Crystal	Case	Theory	Remark	Result
Si3N4	recoiling Si atom, β-Si3N4 structure, bonded to 4 N, 182-atom cell at 0 K, kicked along [-0.23 -0.31 0.54 1], 41° from pointing at a bonded neighbour, on a line that passes 0.8 Å from the N atom 3.8 Å ahead	r²SCAN molecular dynamics	not checked against measurements	energy stored in the relaxed damage (after a recoil of 61.6 eV) 15.43 eV
the reaction CH3CH2CHC* → CH3CHCHC* + H* on Si-terminated TiSi(210) (axes b < c < a)	-	harmonic transition-state theory on r²SCAN+rVV10//rev-vdW-DF2	the same calculation in rev-vdW-DF2 missed its lab check on barriers	log10 of the forward rate constant in s⁻¹ (200 °C) 9.7; log10 of the forward rate constant in s⁻¹ (300 °C) 10.2; log10 of the forward rate constant in s⁻¹ (400 °C) 10.5; log10 of the backward rate constant in s⁻¹ (300 °C, per site at unit coverages) 9.3
InGaZnO4 (amorphous)	O atom (bonded to 1 In, 1 Ga and 2 Zn; 3.55 Å from the defect) at interstitial H (charge -1; as a hydroxyl; nearest metals Ga at 2.5 Å, Ga at 2.5 Å, Ga at 2.8 Å, Ga at 2.9 Å and In at 3.0 Å)	DFT (r2SCAN)	not checked against measurements; a learned potential made the glass; metals trap two of the electrons, and in HSE06 such forms are almost never as stable as charge +1; includes a lasting rearrangement of the glass; without the cell's charged background, about 0.2 eV higher per unit of positive charge; with the core hole its sign may differ	initial-state O 1s binding-energy shift (relative to its element's mean in the defect-free film) 0.24 eV; initial-state O 1s binding-energy shift (relative to the same atom without the defect) -0.24 eV
a-In–Ga–Zn–O with cation ratio In:Ga:Zn = 3:1:1	In atom (bonded to 6 O; 3.57 Å from the defect) at an O vacancy holding one H (charge +1; as H on metal; the missing O was bonded to 2 In and 1 Ga; nearest metals Ga at 1.6 Å, In at 2.2 Å, In at 2.6 Å, In at 3.2 Å and In at 3.6 Å)	HSE06 on r²SCAN geometries	such values missed their lab check, which had only other elements; a learned potential made the glass	quadrupole coupling C_Q of ¹¹⁵In -179 MHz